DFT results

Within DFT-HSE06, ordered Sn₀.₅Si₀.₅O₂ (space group I-4) ((001)-plane biaxial strain: +1.5%) is found to have a lattice parameter a of 5.395 Å, a lattice constant c of 7.743 Å, a D_calc of 3.106 g/cm³, a nearest-neighbor distance averaged over all atoms of 1.672 Å, a minimum distance from O to its nearest neighbors of 1.621 Å and a distance from O to its farthest first-shell neighbor of 1.621 Å.

Within DFT-PBEsol, Al₄Ga₃Zn (space group Imm2) is found to have a lattice parameter a of 5.479 Å, a length of lattice vector b of 9.071 Å, a lattice constant c of 5.451 Å, a D_calc of 4.688 g/cm³ and a nearest-neighbor distance averaged over all atoms of 2.647 Å.

SeS (space group P1) was studied in HSE06+D3, where its lattice parameter a equals 4.603 Å, its length of lattice vector b equals 4.643 Å, its lattice constant c equals 9.235 Å, its D_calc equals 3.183 g/cm³, its nearest-neighbor distance averaged over all atoms equals 2.145 Å and its minimum distance from S to its nearest neighbors equals 2.031 Å. In experiments on SeS (phase not stated), the density is 3.29 g/cm³.

Within DFT-r2SCAN, Ba2SrSO6 (space group Fm-3m) (at 1.5 GPa) is found to have a lattice parameter a of 8.152 Å, a D_calc of 6.011 g/cm³, a nearest-neighbor distance averaged over all atoms of 2.003 Å, a minimum distance from Sr to its nearest neighbors of 2.385 Å, a distance from Sr to its farthest first-shell neighbor of 2.385 Å and a volumetric change of -1.139 %.

Within DFT-r2SCAN, Sn2Ge5Si (space group P3m1) (+3% uniaxial strain along [0001]) is found to have a lattice parameter a of 4.136 Å, a lattice constant c of 14.04 Å, a D_calc of 5.020 g/cm³, a nearest-neighbor distance averaged over all atoms of 2.516 Å, a minimum distance from Sn to its nearest neighbors of 2.577 Å and a distance from Sn to its farthest first-shell neighbor of 2.725 Å.

Hg₂MgS₃ (space group Cc) (uniaxially strained by +2.4% along [010]) was studied in DFT-HSE06, where its lattice parameter a equals 7.054 Å, its length of lattice vector b equals 12.65 Å, its lattice constant c equals 7.077 Å, its D_calc equals 5.787 g/cm³, its nearest-neighbor distance averaged over all atoms equals 2.495 Å and its minimum distance from Hg to its nearest neighbors equals 2.564 Å.

GaAgV (space group P4/nmm) was studied in DFT-r2SCAN, where its lattice parameter a equals 3.120 Å, its lattice constant c equals 9.335 Å, its D_calc equals 8.354 g/cm³ and its nearest-neighbor distance averaged over all atoms equals 2.628 Å.

Within DFT-r2SCAN, WPdNi (space group Cmcm) is found to have a lattice parameter a of 2.684 Å, a length of lattice vector b of 13.97 Å, a lattice constant c of 4.310 Å, a D_calc of 14.34 g/cm³ and a nearest-neighbor distance averaged over all atoms of 2.568 Å.

Within DFT-r2SCAN, AlRuBiLaO₆ (space group R3) (external pressure of 3 GPa) is found to have a lattice parameter a of 5.565 Å, a lattice constant c of 12.87 Å, a D_calc of 8.254 g/cm³, a nearest-neighbor distance averaged over all atoms of 2.009 Å and a volumetric change of -1.594 %.

Within DFT-r2SCAN, Ni₃La₂Ge (space group P-6m2) ((0001)-plane biaxial strain: +0.5%) is found to have a lattice parameter a of 4.136 Å, a lattice constant c of 8.176 Å, a D_calc of 7.218 g/cm³, a nearest-neighbor distance averaged over all atoms of 2.628 Å, a minimum distance from La to its nearest neighbors of 3.109 Å and a distance from La to its farthest first-shell neighbor of 3.178 Å.

Within DFT-HSE06, VAlO₄ (space group F-43m) is found to have a lattice parameter a of 7.930 Å, a D_calc of 1.890 g/cm³ and a nearest-neighbor distance averaged over all atoms of 1.698 Å.

ordered CaS₀.₅Te₀.₅ (space group R-3m) was studied in DFT-r2SCAN, where its lattice parameter a equals 4.262 Å, its lattice constant c equals 21.07 Å, its D_calc equals 3.603 g/cm³ and its nearest-neighbor distance averaged over all atoms equals 2.976 Å.

MnNb₅ (space group P4/mmm) was studied in DFT-r2SCAN, where its lattice parameter a equals 3.195 Å, its lattice constant c equals 9.842 Å, its D_calc equals 8.586 g/cm³, its nearest-neighbor distance averaged over all atoms equals 2.761 Å and its mean Mn–neighbor distance (8 nearest neighbors) equals 2.705 Å.

Within HSE06+D3, BiSBr (space group P2₁/m) ((100)-plane biaxial strain: +0.8%) is found to have a lattice parameter a of 6.102 Å, a length of lattice vector b of 4.125 Å, a lattice constant c of 7.435 Å, a D_calc of 5.696 g/cm³, a nearest-neighbor distance averaged over all atoms of 2.738 Å and a minimum distance from S to its nearest neighbors of 2.600 Å. Experiment gives unstrained BiSBr (Pnma) a density of 6.83 g/cm³ (298 K, X-ray).

SnIn₅ (space group Cmmm) was studied in DFT-r2SCAN, where its lattice parameter a equals 4.798 Å, its length of lattice vector b equals 13.44 Å, its lattice constant c equals 4.930 Å, its D_calc equals 7.239 g/cm³ and its nearest-neighbor distance averaged over all atoms equals 3.277 Å.

Sn₂InPtBa (space group Imm2) ((001)-plane biaxial strain: -0.8%) was studied in DFT-r2SCAN, where its lattice parameter a equals 4.771 Å, its length of lattice vector b equals 4.915 Å, its lattice constant c equals 11.46 Å, its D_calc equals 8.461 g/cm³, its nearest-neighbor distance averaged over all atoms equals 2.844 Å and its minimum distance from In to its nearest neighbors equals 2.715 Å.